Relaxed structures from a DFT study of an O vacancy holding one H in amorphous In-Hf-Zn oxide (In:Hf:Zn = 3:1:2)

They can include metastable forms and reference structures, such as a clean host or a free molecule. Learned potentials proposed many of the starting structures, and made any amorphous part.

A periodic cell (HHf10In30O84Zn20, charge +1), relaxed in r2SCAN:
145
Lattice="12.2729 0 0 0 12.2729 0 0 0 12.2729" pbc="T T T"
O 8.444 4.252 0.112
Hf 8.806 10.545 0.082
O 6.437 2.388 0.229
Zn 8.318 1.877 0.554
In 6.46 4.773 0.623
In 2.098 0.56 0.897
O 3.262 2.347 0.912
Zn 2.898 4.482 0.966
O 2.175 7.893 0.999
Zn 9.971 6.853 1.118
O 0.042 10.281 1.128
O 10.603 2.545 1.246
O 9.553 8.803 1.237
Zn 4.379 7.402 1.308
Zn 1.967 9.73 1.268
O 6.345 6.67 1.533
O 5.176 9.257 1.511
O 9.854 11.643 1.503
O 5.191 0.131 1.555
O 4.718 4.32 1.754
In 7.49 8.436 1.822
O 7.492 10.675 1.835
In 5.195 2.212 1.916
In 0.015 3.692 1.917
Zn 9.292 3.973 1.939
Zn 11.195 0.757 1.961
O 10.801 5.286 1.98
O 0.738 1.476 2.121
O 2.642 11.239 2.182
O 1.651 4.866 2.423
O 8.085 1.588 2.473
In 10.968 9.64 2.574
O 7.414 4.263 2.729
In 1.451 6.932 2.709
Hf 5.498 10.805 2.693
O 3.638 6.726 2.967
O 8.812 6.897 3.05
O 11.746 7.764 3.124
Hf 8.6 12.062 3.221
Zn 4.065 4.869 3.492
In 6.973 6.174 3.622
Zn 1.553 1.973 3.752
O 6.455 8.397 3.812
O 10.549 0.46 3.876
O 5.709 2.3 3.934
In 10.543 5.972 3.967
O 9.438 10.162 3.992
O 0.027 3.208 4.089
O 3.065 3.334 4.215
O 2.018 8.482 4.248
In 2.09 10.702 4.186
O 6.895 11.333 4.2
Hf 7.668 2.885 4.274
O 9.567 3.842 4.284
O 4.228 10.228 4.288
O 12.26 10.144 4.411
In 4.256 8.011 4.456
O 2.45 0.581 4.711
O 0.491 6.132 4.682
O 5.315 5.766 4.772
O 8.356 1.137 5.075
In 10.749 2.227 5.153
In 1.475 4.429 5.196
In 7.775 9.347 5.218
In 4.168 1.876 5.25
Hf 0.165 8.132 5.29
In 10.765 11.147 5.514
O 10.597 7.214 5.694
O 7.175 3.785 6.076
O 5.015 0.272 6.218
In 7.166 12.114 6.312
O 11.715 0.552 6.393
O 7.694 7.554 6.353
O 1.251 2.752 6.463
O 4.238 8.293 6.519
In 4.307 10.483 6.505
O 2.123 10.821 6.481
O 8.906 10.815 6.5
In 1.52 0.636 6.636
In 5.28 4.711 6.569
O 2.962 5.184 6.597
O 6.37 10.067 6.744
O 1.178 7.881 6.958
O 10.21 2.812 7.179
O 4.422 2.888 7.178
O 11.377 9.763 7.153
In 9.398 7 7.344
Zn 6.091 7.936 7.454
Zn 8.398 3.602 7.574
In 2.958 7.037 7.708
In 2.392 3.567 7.987
O 5.266 6.15 7.987
In 1.042 9.722 8.011
Zn 10.965 1.191 8.098
O 6.985 0.78 8.164
In 4.841 0.989 8.276
O 2.648 1.182 8.295
Zn 11.2 4.106 8.291
O 9.453 5.237 8.38
In 9.615 10.246 8.43
O 0.643 4.813 8.525
O 4.439 11.147 8.515
O 9.931 12.18 9.015
O 9.503 8.222 9.068
O 2.576 8.858 9.239
Zn 6.137 10.307 9.181
H 7.815 10.487 9.251
O 6.129 8.345 9.391
O 12.049 1.923 9.526
O 8.011 3.231 9.496
O 0.827 11.206 9.526
O 2.925 6.264 9.621
Zn 1.377 0.93 9.769
In 8.287 0.911 9.76
O 2.302 3.439 10.037
In 5.133 6.263 10.071
In 3.16 10.789 10.163
O 5.263 1.506 10.271
Zn 7.846 7.859 10.306
Zn 6.442 3.085 10.527
O 10.973 4.231 10.487
O 7.24 5.988 10.483
Zn 10.866 7.874 10.54
Hf 0.866 4.923 10.572
Hf 9.003 4.952 10.566
O 0.338 7.068 10.63
O 5.088 10.808 11.013
O 5.1 4.367 11.135
Hf 2.268 7.634 11.127
O 10.463 9.998 11.067
O 2.707 0.454 11.162
In 3.714 2.559 11.165
O 9.43 1.777 11.277
Hf 11.327 2.307 11.386
Hf 12.256 10.82 11.445
O 9.705 6.664 11.471
O 1.828 9.8 11.531
O 7.731 12.027 11.511
O 4.371 7.58 11.598
Zn 5.545 9.141 11.761
Zn 5.811 0.132 11.869
O 2.179 5.668 11.931
O 7.51 9.001 11.901
O 12.219 0.459 11.952
O 0.561 3.509 12.116

A periodic cell (HHf10In30O84Zn20, charge +1), relaxed in HSE06:
145
Lattice="12.2729 0 0 0 12.2729 0 0 0 12.2729" pbc="T T T"
O 8.386 4.305 0.074
Hf 8.819 10.533 0.106
O 6.418 2.362 0.244
Zn 8.252 1.678 0.54
In 6.435 4.754 0.654
In 2.058 0.577 0.883
O 3.264 2.332 0.891
Zn 2.883 4.473 0.957
O 2.202 7.883 0.998
Zn 9.963 6.841 1.117
O 12.268 10.23 1.111
O 10.609 2.549 1.244
Zn 4.372 7.418 1.307
O 9.534 8.799 1.257
Zn 1.926 9.72 1.258
O 6.346 6.663 1.541
O 5.196 9.258 1.512
O 9.848 11.655 1.523
O 5.188 0.11 1.581
O 4.703 4.296 1.758
In 7.475 8.43 1.823
In 5.175 2.19 1.916
In 12.269 3.699 1.928
Zn 9.258 3.935 1.853
O 7.507 10.662 1.861
Zn 11.189 0.774 1.99
O 10.762 5.263 1.999
O 0.736 1.507 2.127
O 2.536 11.257 2.175
O 1.632 4.87 2.388
O 8.102 1.571 2.484
In 10.962 9.611 2.589
O 7.426 4.258 2.728
In 1.468 6.922 2.696
Hf 5.535 10.791 2.71
O 3.649 6.728 2.984
O 8.798 6.901 3.073
O 11.751 7.739 3.113
Hf 8.617 12.055 3.259
Zn 4.083 4.868 3.498
In 6.967 6.17 3.608
Zn 1.565 1.998 3.752
O 6.452 8.408 3.818
O 10.548 0.473 3.912
O 5.702 2.3 3.92
In 10.513 5.952 3.967
O 9.458 10.16 4.007
O 0.029 3.225 4.104
O 3.065 3.351 4.234
O 2.025 8.502 4.213
In 2.084 10.718 4.183
O 6.91 11.312 4.223
Hf 7.675 2.881 4.273
O 9.559 3.836 4.336
O 4.221 10.242 4.278
In 4.251 8.036 4.443
O 12.258 10.128 4.42
O 2.461 0.602 4.716
O 0.545 6.131 4.66
O 5.344 5.741 4.773
O 8.326 1.127 5.084
In 4.18 1.885 5.248
In 10.767 2.241 5.169
In 1.484 4.431 5.219
In 7.77 9.365 5.224
Hf 0.195 8.101 5.255
In 10.783 11.139 5.534
O 10.636 7.164 5.696
O 7.166 3.767 6.08
O 5.021 0.285 6.223
In 7.166 12.117 6.333
O 11.736 0.548 6.396
O 7.732 7.6 6.37
O 1.256 2.766 6.473
O 4.238 8.303 6.498
In 4.305 10.498 6.498
O 2.126 10.838 6.465
O 8.908 10.822 6.498
In 1.531 0.654 6.626
In 5.29 4.706 6.574
O 2.962 5.188 6.619
O 6.36 10.087 6.754
O 1.193 7.905 6.939
O 10.227 2.804 7.18
O 4.42 2.889 7.168
O 11.37 9.799 7.192
In 9.424 7.011 7.336
Zn 6.098 7.933 7.444
Zn 8.419 3.615 7.561
In 2.963 7.053 7.691
In 2.394 3.572 7.994
O 5.292 6.149 7.97
In 1.044 9.74 7.992
Zn 10.984 1.187 8.104
O 6.957 0.698 8.216
In 4.825 0.99 8.276
O 2.64 1.194 8.287
Zn 11.199 4.105 8.308
O 9.468 5.247 8.356
In 9.609 10.26 8.429
O 0.651 4.803 8.541
O 4.401 11.16 8.505
O 9.912 12.193 9.002
O 9.527 8.229 9.051
Zn 6.121 10.328 9.142
O 2.555 8.879 9.229
H 7.845 10.469 9.291
O 6.118 8.375 9.374
O 12.05 1.912 9.55
O 8.012 3.219 9.483
O 0.825 11.199 9.53
O 2.983 6.308 9.597
Zn 1.38 0.918 9.768
In 8.293 0.913 9.768
O 2.325 3.455 10.04
In 5.158 6.275 10.054
In 3.146 10.784 10.163
O 5.249 1.527 10.26
Zn 7.844 7.906 10.263
O 7.271 6.028 10.376
Zn 6.456 3.086 10.546
O 10.96 4.217 10.478
Hf 8.988 4.969 10.543
Zn 10.875 7.848 10.521
Hf 0.854 4.912 10.579
O 0.356 7.053 10.621
O 5.075 10.808 10.995
O 5.136 4.391 11.146
Hf 2.286 7.626 11.11
O 10.453 10.015 11.076
O 2.703 0.445 11.168
In 3.722 2.566 11.16
O 9.416 1.782 11.289
Hf 11.311 2.308 11.399
Hf 12.251 10.817 11.446
O 9.73 6.649 11.474
O 1.818 9.791 11.527
O 4.388 7.58 11.59
O 7.735 12.065 11.575
Zn 5.551 9.148 11.75
Zn 5.778 0.119 11.868
O 2.198 5.662 11.897
O 7.516 9.01 11.902
O 12.223 0.453 11.972
O 0.541 3.519 12.121

A periodic cell (HHf10In30O84Zn20, charge +1), relaxed in r2SCAN:
145
Lattice="12.2729 0 0 0 12.2729 0 0 0 12.2729" pbc="T T T"
O 6.537 1.843 0.182
In 6.491 5.011 0.638
Zn 8.527 1.66 0.681
O 3.419 2.414 0.93
O 2.119 7.859 0.996
In 2.554 0.489 1.126
Zn 2.986 4.434 1.054
O 10.543 2.51 1.204
Zn 9.955 6.921 1.161
O 9.543 8.943 1.171
O 12.123 10.578 1.236
Zn 4.334 7.504 1.328
Zn 1.693 9.687 1.251
O 9.543 12.008 1.289
O 5.137 9.311 1.511
O 6.35 6.801 1.599
Zn 11.389 0.501 1.751
Zn 9.263 3.997 1.796
O 4.875 4.319 1.787
In 7.471 8.586 1.821
O 7.36 10.827 1.794
In 5.43 2.231 1.944
In 12.267 3.62 1.871
O 10.771 5.257 1.95
O 4.773 0.23 1.964
O 0.869 1.394 2
O 2.573 11.009 2.253
O 1.623 4.817 2.406
O 7.925 1.685 2.575
In 10.95 9.551 2.619
O 7.52 4.372 2.748
In 1.468 6.869 2.721
Hf 5.419 10.818 2.777
O 3.654 6.687 2.966
O 8.883 7.004 3.031
O 11.762 7.7 3.076
Hf 8.562 12.118 3.187
Zn 4.202 4.836 3.527
Zn 1.544 1.902 3.7
In 7.047 6.277 3.659
O 10.542 0.416 3.771
O 6.478 8.453 3.804
O 9.389 10.21 3.909
O 5.735 2.515 4.011
O 0.038 3.135 4.016
In 10.546 5.917 3.967
O 3.084 3.325 4.154
In 2.074 10.618 4.244
O 6.887 11.396 4.207
Hf 7.714 2.971 4.33
O 2.012 8.396 4.294
O 9.607 3.895 4.374
O 12.223 10.061 4.438
O 4.216 10.158 4.359
In 4.257 7.95 4.508
O 2.463 0.545 4.69
O 0.454 6.074 4.699
O 5.368 5.838 4.8
In 10.754 2.197 5.095
In 1.508 4.389 5.116
O 8.395 1.187 5.151
In 4.18 1.88 5.208
In 7.801 9.322 5.219
Hf 0.177 8.073 5.331
In 10.739 11.146 5.481
O 10.585 7.227 5.688
O 7.186 3.872 6.121
O 5.024 0.289 6.211
O 11.718 0.562 6.31
O 7.687 7.525 6.343
In 7.201 12.058 6.309
O 1.288 2.736 6.389
In 4.311 10.476 6.546
O 8.943 10.66 6.525
O 2.121 10.802 6.484
In 1.518 0.622 6.602
In 5.301 4.779 6.619
O 3.011 5.188 6.569
O 4.232 8.287 6.571
O 6.358 10.056 6.652
O 1.178 7.837 7.003
O 10.264 2.907 7.133
O 11.474 9.785 7.145
O 4.439 2.9 7.154
In 9.404 7.108 7.373
Zn 8.475 3.713 7.533
Zn 6.137 8.077 7.53
In 2.977 7.012 7.731
In 2.403 3.533 7.939
Zn 11.039 1.297 8.024
In 1.106 9.695 8.034
O 5.347 6.241 8.059
In 4.744 0.988 8.237
O 6.822 0.208 8.339
O 2.573 1.184 8.296
Zn 11.214 4.164 8.305
O 9.429 5.324 8.397
O 0.698 4.741 8.522
In 9.899 10.29 8.502
O 9.745 0.038 8.553
O 4.298 11.162 8.554
O 9.629 8.287 9.131
O 2.575 8.807 9.296
O 6.483 8.818 9.307
Zn 6.164 10.699 9.284
O 7.985 3.192 9.414
O 12.062 1.91 9.509
O 0.768 11.188 9.539
In 8.285 0.96 9.633
O 2.989 6.19 9.62
Zn 1.376 0.924 9.856
O 2.406 3.396 10
In 5.086 6.08 10.127
O 5.27 1.581 10.154
In 3.086 10.778 10.24
Zn 7.893 7.93 10.323
O 10.886 4.179 10.427
Hf 8.985 4.973 10.516
O 7.206 6.088 10.509
O 0.47 6.816 10.546
Hf 0.974 4.816 10.579
Zn 6.601 2.98 10.735
Zn 11.021 7.731 10.667
O 10.197 10.58 10.82
O 7.575 11.699 10.973
Hf 2.269 7.574 11.144
O 4.968 10.868 11.138
O 9.367 1.662 11.229
In 3.751 2.519 11.181
O 2.697 0.458 11.261
O 5.228 4.274 11.259
Hf 11.261 2.264 11.352
Hf 12.132 10.791 11.403
O 9.7 6.599 11.51
O 4.411 7.566 11.564
H 11.685 8.822 11.634
O 1.755 9.767 11.558
Zn 5.853 0.182 11.682
Zn 5.542 9.165 11.728
O 12.049 0.445 11.879
O 2.323 5.571 11.936
O 7.478 9.009 11.94
O 0.507 3.471 12.08
Hf 8.732 10.644 12.237
O 8.274 4.143 12.268

A periodic cell (HHf10In30O84Zn20, charge +1), relaxed in HSE06:
145
Lattice="12.2729 0 0 0 12.2729 0 0 0 12.2729" pbc="T T T"
O 8.257 4.173 0.005
O 6.502 1.863 0.199
Zn 8.491 1.622 0.674
In 6.474 4.976 0.682
O 3.407 2.394 0.908
Zn 2.973 4.43 1.035
O 2.139 7.846 0.993
In 2.515 0.486 1.108
O 10.559 2.514 1.213
Zn 9.942 6.902 1.163
O 9.523 8.918 1.206
Zn 1.679 9.67 1.245
O 12.096 10.513 1.216
Zn 4.331 7.521 1.32
O 9.556 12.001 1.324
O 5.16 9.316 1.508
O 6.36 6.789 1.597
Zn 11.369 0.551 1.759
Zn 9.257 3.978 1.81
O 4.851 4.296 1.792
In 7.453 8.582 1.812
O 7.378 10.818 1.817
In 5.38 2.209 1.941
In 12.264 3.633 1.877
O 4.768 0.203 1.957
O 0.87 1.408 2.011
O 10.764 5.247 1.97
O 2.499 11.03 2.249
O 1.618 4.825 2.378
O 7.964 1.686 2.583
In 10.941 9.535 2.631
In 1.482 6.864 2.713
O 7.503 4.37 2.76
Hf 5.45 10.817 2.781
O 3.665 6.7 2.974
O 8.886 6.974 3.06
O 11.775 7.698 3.088
Hf 8.576 12.12 3.218
Zn 4.207 4.848 3.529
Zn 1.56 1.927 3.701
In 7.044 6.28 3.653
O 10.539 0.432 3.814
O 6.491 8.455 3.805
O 9.409 10.213 3.928
O 5.727 2.476 3.99
O 0.044 3.15 4.024
In 10.544 5.91 3.973
O 3.089 3.345 4.176
In 2.072 10.626 4.238
O 6.898 11.38 4.224
Hf 7.703 2.959 4.328
O 2.021 8.407 4.27
O 4.213 10.162 4.345
O 9.601 3.876 4.373
O 12.225 10.055 4.449
In 4.257 7.964 4.502
O 2.476 0.566 4.697
O 0.487 6.068 4.68
O 5.385 5.833 4.803
In 10.769 2.209 5.101
In 1.514 4.391 5.139
O 8.356 1.178 5.162
In 4.186 1.888 5.215
In 7.796 9.347 5.224
Hf 0.197 8.056 5.303
In 10.754 11.145 5.495
O 10.621 7.185 5.706
O 7.175 3.859 6.121
O 5.032 0.302 6.222
O 11.731 0.562 6.318
In 7.199 12.063 6.33
O 1.296 2.744 6.394
O 7.719 7.566 6.352
In 4.308 10.487 6.523
O 8.947 10.677 6.528
O 2.123 10.815 6.462
In 1.524 0.634 6.592
In 5.301 4.776 6.619
O 3.01 5.191 6.586
O 4.235 8.292 6.554
O 6.349 10.075 6.659
O 1.197 7.859 6.982
O 4.436 2.902 7.148
O 10.268 2.898 7.125
O 11.477 9.819 7.172
In 9.418 7.101 7.368
Zn 8.474 3.705 7.535
Zn 6.145 8.061 7.521
In 2.98 7.024 7.718
In 2.404 3.535 7.942
Zn 11.025 1.288 8.027
O 5.359 6.229 8.049
In 1.115 9.711 8.015
In 4.733 0.988 8.237
O 2.568 1.194 8.284
Zn 11.204 4.159 8.318
O 6.814 0.189 8.367
O 9.434 5.323 8.389
O 0.698 4.724 8.526
In 9.904 10.295 8.502
O 4.252 11.172 8.525
O 9.733 0.033 8.584
O 9.63 8.295 9.105
Zn 6.107 10.676 9.212
O 2.559 8.823 9.286
O 6.471 8.813 9.299
O 7.977 3.173 9.417
O 12.051 1.897 9.522
O 0.783 11.18 9.543
O 3.027 6.228 9.602
In 8.282 0.948 9.661
Zn 1.369 0.904 9.841
O 2.421 3.41 9.996
O 5.256 1.596 10.146
In 5.108 6.093 10.12
In 3.077 10.772 10.235
Zn 7.896 7.943 10.307
O 10.882 4.172 10.425
O 7.23 6.093 10.44
Hf 8.974 4.971 10.517
O 0.482 6.804 10.534
Hf 0.965 4.808 10.576
Zn 11.023 7.708 10.639
Zn 6.587 2.996 10.739
O 10.195 10.572 10.835
Hf 2.28 7.566 11.126
O 4.976 10.867 11.083
O 7.609 11.763 11.073
O 9.359 1.694 11.241
In 3.745 2.517 11.172
O 2.694 0.45 11.26
O 5.235 4.301 11.268
Hf 11.259 2.262 11.362
Hf 12.133 10.783 11.409
O 9.709 6.587 11.508
O 4.422 7.572 11.556
H 11.707 8.817 11.584
O 1.762 9.767 11.558
Zn 5.843 0.186 11.666
Zn 5.553 9.175 11.708
O 12.044 0.439 11.897
O 2.33 5.567 11.905
O 7.49 9.018 11.936
O 0.498 3.477 12.083
Hf 8.748 10.639 12.266

A periodic cell (HHf10In30O84Zn20, charge +1), relaxed in r2SCAN:
145
Lattice="12.2729 0 0 0 12.2729 0 0 0 12.2729" pbc="T T T"
Hf 8.757 10.632 0.031
O 6.481 1.864 0.076
O 8.297 4.102 0.174
Zn 8.455 1.886 0.511
In 6.468 5.073 0.561
O 3.375 2.432 0.937
Zn 2.983 4.497 1.011
O 2.22 7.857 1.025
O 10.521 2.485 1.123
Zn 9.836 6.87 1.064
O 0.003 10.319 1.103
In 2.582 0.493 1.176
O 9.493 8.863 1.192
Zn 1.852 9.688 1.239
Zn 4.334 7.472 1.39
O 5.148 9.307 1.632
O 9.896 11.507 1.634
O 6.319 6.814 1.658
Zn 11.296 0.636 1.798
In 12.27 3.66 1.82
O 4.857 4.37 1.754
O 7.381 10.921 1.76
In 5.411 2.286 1.868
O 10.778 5.284 1.892
In 7.457 8.594 1.907
O 4.782 0.28 1.967
O 0.839 1.383 1.969
Zn 9.258 4.004 1.969
O 2.668 11.015 2.282
O 1.613 4.858 2.375
O 8.014 1.677 2.489
In 10.918 9.657 2.557
In 1.457 6.919 2.749
O 7.441 4.366 2.799
Hf 5.42 10.882 2.812
O 3.627 6.694 3.036
O 8.86 6.944 3.006
O 11.763 7.799 3.127
Hf 8.586 12.138 3.192
Zn 4.201 4.851 3.521
Zn 1.522 1.929 3.667
In 7.034 6.265 3.701
O 10.564 0.502 3.822
In 10.582 6.002 3.909
O 6.51 8.456 3.885
O 5.732 2.441 3.951
O 0.033 3.167 3.976
O 9.383 10.181 4.021
O 3.078 3.34 4.143
O 6.907 11.4 4.219
Hf 7.684 2.964 4.304
O 9.614 3.89 4.272
O 2.029 8.448 4.328
In 2.112 10.642 4.273
O 4.261 10.198 4.412
O 12.261 10.152 4.383
In 4.279 7.982 4.533
O 2.438 0.581 4.677
O 0.463 6.122 4.679
O 5.345 5.844 4.831
O 8.402 1.197 5.091
In 10.753 2.245 5.111
In 1.502 4.424 5.087
In 4.176 1.874 5.174
Hf 0.146 8.163 5.328
In 7.816 9.381 5.301
In 10.768 11.199 5.439
O 10.584 7.232 5.677
O 7.171 3.886 6.065
O 5.023 0.289 6.207
In 7.223 12.156 6.318
O 11.715 0.582 6.368
O 1.228 2.78 6.39
O 7.673 7.536 6.356
O 2.202 10.85 6.52
In 1.52 0.662 6.601
In 5.288 4.762 6.627
O 2.985 5.209 6.566
O 4.312 8.308 6.604
In 4.387 10.49 6.609
O 8.998 10.831 6.6
O 6.456 10.149 6.792
O 1.202 7.86 6.979
O 11.542 9.767 7.019
O 4.391 2.908 7.114
O 10.183 2.856 7.168
In 9.382 6.986 7.327
Zn 8.362 3.616 7.558
Zn 6.159 7.988 7.577
In 2.987 7.036 7.721
In 2.357 3.587 7.92
In 1.147 9.711 8.004
O 7.028 0.938 8.106
Zn 10.967 1.251 8.057
O 5.276 6.194 8.099
In 4.827 1.039 8.204
O 2.607 1.172 8.29
Zn 11.185 4.173 8.26
O 9.441 5.258 8.42
In 9.962 10.222 8.416
O 0.633 4.847 8.491
O 4.515 11.182 8.642
O 9.707 8.251 8.977
O 9.997 12.17 8.982
O 7.551 3.656 9.336
O 2.648 8.854 9.254
O 6.53 8.553 9.391
O 12.057 1.992 9.472
Zn 6.152 10.413 9.506
O 0.802 11.196 9.51
O 2.881 6.233 9.627
In 8.326 0.849 9.699
Zn 1.327 0.922 9.764
O 2.294 3.455 9.962
O 5.097 1.486 10.191
In 5.004 6.033 10.16
In 3.086 10.825 10.211
Zn 10.855 7.5 10.369
O 10.975 4.395 10.508
Hf 8.904 4.678 10.535
Hf 0.892 4.92 10.546
Zn 6.348 2.957 10.588
O 0.363 7.03 10.645
Zn 7.836 7.739 10.607
O 9.299 2.391 10.723
O 7.48 11.453 10.665
O 7.037 5.939 10.862
O 10.356 10.142 11.037
In 3.561 2.49 11.164
Hf 2.279 7.628 11.155
O 2.529 0.437 11.293
Hf 11.263 2.351 11.305
O 4.997 4.211 11.263
O 4.862 10.844 11.305
O 9.472 6.646 11.388
Hf 12.168 10.852 11.436
O 1.76 9.736 11.509
Zn 5.861 0.153 11.633
O 4.389 7.557 11.597
O 11.802 0.454 11.839
O 2.21 5.631 11.935
Zn 5.475 9.158 11.896
O 0.538 3.459 12.029
O 7.418 9.066 12.024
H 8.837 0.378 12.157

A periodic cell (HHf10In30O84Zn20, charge +1), relaxed in HSE06:
145
Lattice="12.2729 0 0 0 12.2729 0 0 0 12.2729" pbc="T T T"
O 6.455 1.865 0.089
Hf 8.758 10.629 0.052
O 8.287 4.107 0.18
Zn 8.426 1.885 0.515
In 6.457 5.062 0.566
O 3.369 2.417 0.913
Zn 2.972 4.485 0.996
O 2.22 7.843 1.028
O 10.528 2.493 1.131
Zn 9.822 6.862 1.066
O 12.244 10.28 1.085
In 2.554 0.495 1.165
O 9.473 8.854 1.216
Zn 1.823 9.673 1.234
Zn 4.327 7.477 1.394
O 4.848 4.357 1.745
O 6.322 6.807 1.654
O 5.144 9.311 1.652
O 9.898 11.504 1.655
Zn 11.29 0.651 1.8
In 12.264 3.668 1.826
O 7.379 10.921 1.777
In 5.375 2.273 1.862
O 10.772 5.283 1.907
In 7.446 8.592 1.918
O 4.76 0.269 1.977
O 0.841 1.403 1.98
Zn 9.254 3.993 1.991
O 1.604 4.864 2.346
O 2.594 11.033 2.272
O 8.033 1.679 2.499
In 10.91 9.648 2.558
O 7.427 4.363 2.808
In 1.47 6.911 2.753
Hf 5.439 10.892 2.818
O 8.856 6.923 3.019
O 3.634 6.705 3.054
O 11.772 7.801 3.132
Hf 8.591 12.138 3.207
Zn 4.213 4.858 3.518
Zn 1.534 1.959 3.672
In 7.026 6.258 3.683
O 10.557 0.516 3.843
O 5.717 2.426 3.932
In 10.59 6.019 3.903
O 6.524 8.449 3.889
O 0.036 3.186 3.991
O 9.393 10.182 4.025
O 3.079 3.366 4.166
O 6.912 11.396 4.226
Hf 7.669 2.955 4.3
O 9.602 3.87 4.265
O 2.036 8.466 4.315
In 2.118 10.655 4.266
O 4.261 10.202 4.404
O 12.269 10.162 4.364
In 4.281 7.998 4.534
O 2.451 0.603 4.681
O 0.496 6.127 4.663
O 5.361 5.839 4.836
O 8.376 1.192 5.096
In 10.755 2.259 5.107
In 1.506 4.433 5.114
In 4.179 1.89 5.181
Hf 0.165 8.171 5.31
In 7.82 9.393 5.299
In 10.787 11.212 5.421
O 10.62 7.202 5.678
O 7.157 3.875 6.066
O 5.026 0.302 6.21
In 7.225 12.157 6.326
O 11.734 0.588 6.359
O 1.249 2.791 6.398
O 7.716 7.577 6.378
O 2.216 10.863 6.503
In 1.531 0.675 6.59
In 5.286 4.765 6.631
O 2.988 5.213 6.593
O 4.322 8.312 6.598
In 4.398 10.498 6.599
O 9.014 10.84 6.577
O 6.458 10.167 6.77
O 1.222 7.877 6.965
O 11.573 9.787 6.981
O 4.393 2.911 7.115
O 10.188 2.855 7.157
In 9.415 6.995 7.32
Zn 8.367 3.64 7.552
Zn 6.181 7.978 7.583
In 2.991 7.05 7.712
In 2.36 3.591 7.929
Zn 10.974 1.251 8.048
In 1.165 9.727 7.979
O 7.024 0.891 8.133
O 5.298 6.182 8.107
In 4.821 1.03 8.201
O 2.603 1.169 8.282
Zn 11.171 4.171 8.281
O 9.436 5.274 8.412
In 9.991 10.224 8.359
O 0.63 4.83 8.504
O 4.5 11.179 8.632
O 9.808 8.271 8.922
O 10.002 12.151 8.957
O 2.633 8.867 9.248
O 7.567 3.654 9.343
O 6.575 8.573 9.38
O 12.045 1.977 9.488
Zn 6.141 10.416 9.511
O 0.801 11.181 9.507
O 2.9 6.257 9.61
In 8.344 0.81 9.699
Zn 1.323 0.907 9.757
O 2.302 3.452 9.963
O 5.096 1.491 10.178
In 4.988 6.021 10.162
In 3.077 10.812 10.209
Zn 10.855 7.493 10.362
O 10.948 4.371 10.499
Hf 8.889 4.68 10.542
Hf 0.887 4.907 10.549
Zn 6.343 2.962 10.585
Zn 7.794 7.731 10.649
O 9.277 2.35 10.745
O 0.364 7.006 10.656
O 7.477 11.458 10.69
O 7.013 5.929 10.877
Hf 2.279 7.619 11.15
O 10.345 10.151 11.062
In 3.566 2.478 11.15
O 2.531 0.427 11.291
Hf 11.246 2.343 11.315
O 4.988 4.206 11.256
O 4.859 10.837 11.278
O 9.459 6.651 11.377
Hf 12.159 10.847 11.436
O 1.753 9.729 11.506
Zn 5.862 0.153 11.614
O 4.388 7.558 11.594
O 11.81 0.45 11.851
O 2.227 5.624 11.905
Zn 5.46 9.17 11.925
O 0.51 3.471 12.032
O 7.404 9.07 12.052
H 8.839 0.361 12.18
